First-principles data

amorphous SiO2 with 4.1 OH per nm², band of the symmetric C-H stretch of CH2 bonded to C and Si (one mode per cell) at the reacting site before the step O-H* + O-Si(nPr)Cl2* → (O)2Si(nPr)Cl* + HCl (earlier: Si(nPr)Cl3 binds at O-H and loses Cl as HCl), 1.5 nm² cell / PBEsol (remark: such values missed their lab check in r2SCAN+rVV10; one small patch, and a learned potential made the glass) / harmonic frequency ω 2930 1/cm